{"compound": "aluminum (Al)", "system": "N_i migration, path: the lowest for long-range travel", "method": "DFT (r2SCAN)", "remark": "the same calculation in PBEsol missed its lab check", "migration volume (positive if pressure raises the barrier) [Å³]": -1.1, "slope of the migration barrier with tensile biaxial strain in the (111) plane (minimum over orientations) [meV/%]": -13, "slope of the migration barrier with tensile biaxial strain in the (111) plane (maximum over orientations) [meV/%]": 18, "slope of the migration barrier with tensile strain under uniaxial stress along [100] (minimum over orientations) [meV/%]": -21, "slope of the migration barrier with tensile strain under uniaxial stress along [100] (maximum over orientations) [meV/%]": 48}
{"compound": "wurtzite Al0.67Sc0.33N co-doped with Mg on 4.17% of cation sites and O on 4.17% of anion sites", "system": "fully relaxed Al30Sc16Mg2N46O2 supercell, one special quasi-random structure", "method": "DFT (PBEsol)", "remark": "the same calculation in r2SCAN+rVV10 missed its lab check", "electromechanical coupling kt² [%]": 30.6}
{"compound": "C diffusion along the Σ3 (112)[1-10] symmetric tilt grain boundary in bcc Mo", "method": "RPBE", "remark": "the same calculation in r2SCAN missed its lab check", "activation energy including any defect formation (along [1-10]) [eV]": 1.88, "activation energy including any defect formation (along [11-1]) [eV]": 2.09, "activation energy in the easiest direction minus the bulk's [eV]": 0.64, "activation energy in the easiest direction minus the bulk's, plus the segregation energy [eV]": -0.60}
{"compound": "the third intermediate in the aqueous cleavage of the Si-N bond of Si(NHSiH3)(OH)2-NHSiH3 (a cluster model of silicon nitride) by water (helped by H3PO4)", "system": "3 further explicit waters, etchant at 1 mol/L, associative path; at this point: adduct", "method": "B3LYP-D4/C-PCM", "Si-N distance (bond to the leaving group) [Å]": 1.999}
{"compound": "C vacancy (V_C) near the interface of SiO2 with the polar basal faces of 4H-SiC", "system": "in 4H-SiC, 6.4 Å from Si-face SiO2/4H-SiC(0001) interface 1, site coordinated by 4 Si", "method": "hybrid DFT (HSE06)", "remark": "one site in one model", "net spin moment (charge state -2) [μB]": 0.00, "shortest distance across the vacancy, Si-Si (charge state -2) [Å]": 2.46}
{"compound": "COOH* dissociation to CO2* + H* on the (110) face of the γ phase of TiAl, Al-terminated", "method": "RPBE//rev-vdW-DF2", "remark": "not checked against measurements", "reaction energy (each species adsorbed separately) [eV]": -0.95}
{"compound": "CCHCHCC adsorbed on the Al/Sc-terminated Al3Sc(111) surface", "method": "r²SCAN+rVV10//rev-vdW-DF2", "remark": "the same calculation in rev-vdW-DF2 missed its lab check", "formation energy (against CH4(g) and H2(g)) [eV]": 7.68}
{"compound": "adatom of Mo on free-standing monolayer MoS2 (2H) under 2% biaxial compression", "method": "hybrid DFT (HSE06)", "remark": "a charge is only barely stable", "most stable charge with Fermi level in mid gap [e]": 1, "highest stable charge [e]": 1, "lowest stable charge [e]": -1}
{"compound": "the reaction C2H2* → 2 CH* on Ir(111) precovered with 16.5 Si per nm²", "system": "1.03 nm² cell", "method": "RPBE//rev-vdW-DF2", "remark": "not checked against measurements; the surface itself rearranges; the layer rearranges into a lower form than its reference; the layer has a lower arrangement that the search missed; the layer is metastable", "reaction energy (each species adsorbed separately) [eV]": -1.00}
{"compound": "aluminum nitride (AlN)", "system": "point defect Vac_N, total magnetization (μB): 1 for q = 0, 0 for q = -1", "method": "DD-r²SCAN", "remark": "the spin is unsure; a lower electronic state was found; such values missed their lab check", "vertical emission energy if radiative (electron capture at charge 0) [eV]": 0.33, "vertical photoionization energy (electron release from charge -1) [eV]": 2.07, "vertical emission energy if radiative (hole capture at charge -1) [eV]": 4.58, "vertical photoionization energy (hole release from charge 0) [eV]": 6.32}
{"compound": "the aqueous cleavage of the Si-O bond of Si(OH)3-OSi(OH)3 (a cluster model of SiO2) by water (helped by HF)", "system": "3 further explicit waters, etchant at 1 mol/L, associative path", "method": "B3LYP-D4/C-PCM", "remark": "this method missed its lab check", "Gibbs energy rise at 25 °C (between the two points that set ωB97M-V's barrier) [kJ/mol]": 81.2}
{"compound": "monoclinic hafnium oxide", "system": "point defect S_O, on O bonded to 3 Hf at 2.08 Å on average, magnetization 1 μB per cell at charge +3 and 0 μB per cell at charge +2", "method": "DD-r²SCAN", "remark": "it has rearranged away from the named sites; one charge is never the lowest (negative U); such values missed their lab check", "relaxation energy (charge +3, from the geometry of charge +2) [eV]": 1.22, "Huang Rhys factor (charge +3, from the geometry of charge +2)": 29, "effective phonon energy (charge +3, along the +3/+2 configuration coordinate) [meV]": 36, "relaxation energy (charge +2, from the geometry of charge +3) [eV]": 1.62, "Huang Rhys factor (charge +2, from the geometry of charge +3)": 50, "effective phonon energy (charge +2, along the +3/+2 configuration coordinate) [meV]": 29}